Computed values

| formula | symmetry | system | functional | remark | result |
|---|---|---|---|---|---|
| tetragonal Ca<sub>3</sub>Hf<sub>3</sub>Sn<sub>2</sub>C<sub>2</sub> | P-4m2 | - | optB88-vdW | doubtful: it includes the strain energy of another functional's geometry | heat of formation -0.41 eV atom⁻¹ |
| orthorhombic titanium orthosilicate | Cmmm | - | SevenNet-0 (machine-learned potential) | without LO-TO splitting | maximum zone-center phonon frequency (no LO-TO splitting) 843 cm⁻¹ |
| tetragonal Cu<sub>2</sub>TlSe<sub>2</sub> | I4/mmm | (100) surface, 5.7-Å-thick slab | DFT-r2SCAN | - | calculated band gap 0.00 eV |
| Ti4Si3Ge | Fmmm | - | DFT-PBE | doubtful: it includes the strain energy of another functional's geometry | heat of formation -0.50 eV atom⁻¹ |
| MgS | P63mc | (10-10) surface, 3.5 Å film | RPBE | - | VBM depth below vacuum 5.85 eV |
| monoclinic GaAlN<sub>2</sub> | Cm | B<sub>Ga</sub> defect (site 1 of 2), substituted fraction x = 1/8 | HSE06@PBE | - | calculated maximum gap around the Fermi energy 4.219 eV; calculated energy gap between occupied and unoccupied states 4.219 eV |
| triclinic CdHg<sub>3</sub>Zn<sub>2</sub>Te<sub>6</sub> | P1 | - | DFT-PBEsol | doubtful: the gap is so narrow that the bands may be crossed or inverted | calculated band gap 0.02 eV |
| rhombohedral ZrVC<sub>2</sub> | R-3m | - | DFT-PBE | doubtful: it includes the strain energy of another functional's geometry | heat of formation -0.65 eV atom⁻¹ |
| hexagonal Mo<sub>3</sub>InSe<sub>3</sub> | P6<sub>3</sub>/m | (0001) surface, 11.2-Å-thick slab | DFT-PBEsol | - | mean distance to the closest neighbouring atom 2.644 Å; z<sub>max</sub> − z<sub>min</sub> of the slab's atomic positions 9.033 Å; min. internuclear distance 2.470 Å |
| Cs2PdI6 | I4/mmm | (100) surface, 13.8 Å film | DFT-PBE | - | specific surface energy 0.09 J/m^2 |
| hexagonal WMo<sub>2</sub>C<sub>3</sub> | P-6m2 | vanadium replacing W, substituted fraction x = 1/4 | DFT (LDA) | - | energy of substitution 0.13 eV |
| beta-indium(II) selenide | - | P<sub>Se</sub> defect, substituted fraction x = 1/16 | optB88-vdW | doubtful: it includes the strain energy of another functional's geometry | energy of substitution 1.62 eV |